Simulation summary

We ran r2SCAN on HSE06 geometries on interstitial B (B_i) in 4H-carborundum [#186] (4H polytype, charge 0, spin 1/2, about Cs symmetry, nucleus: C with 4 Si at 1.88 to 1.91 Å, 2.99 Å from the atom with the most spin) (remark: this charge is never the stable one; in a test radical the isotropic part was over 25% off the all-electron value) and found that its isotropic HFCC for ¹³C is 12.0 MHz and its dipolar part of the ¹³C hyperfine interaction, (A∥ − A_iso)/2 is 0.99 MHz.